DFT results

Q: What does RPBE//rev-vdW-DF2 give for CH$_3$NHC on W(110) (remark: the same calculation in rev-vdW-DF2 missed its lab check)?
A: The formation energy (against CH4(g), NH3(g) and H2(g)) is 1.96 eV.

Task: estimate the r²SCAN+rVV10//rev-vdW-DF2 result for Ni(CH$_3$N(CH$_3$)CHCH(CH$_3$)O)/NiSi(111) (Ni/Si-terminated) (remark: the same calculation in rev-vdW-DF2 missed its lab check).
Answer: formation energy (against Ni(s), CH4(g), H2O(g), NH3(g) and H2(g)) 2.68 eV

Task: estimate the RPBE//rev-vdW-DF2 result for CN adsorbed on Ru(0001) precovered with 9.8 O per nm² (1.02 nm² cell) (remark: the same calculation in rev-vdW-DF2 missed its lab check on clean surfaces).
Answer: formation energy (against CH4(g), NH3(g) and H2(g)) 3.52 eV and change in adsorption energy from the clean surface (positive if weaker) 1.22 eV

Task: estimate the RPBE//rev-vdW-DF2 result for Sc(CH3NCH2)(N(CH3)2)2 adsorbed on Al/Sc-terminated Al3Sc(111) (remark: the same calculation in rev-vdW-DF2 missed its lab check).
Answer: formation energy (against Sc(s), CH4(g), NH3(g) and H2(g)) 5.65 eV